DFT results

| Compound | Space group | Case | Theory | Mean atomic volume of the crystalline phase from first-principles MD at 1200 K [A^3/atom] |
|---|---|---|---|---|
| BeSiAsP | Cc | temperature: 1200, phases: crystal | r2SCAN+rVV10 | 18.14 |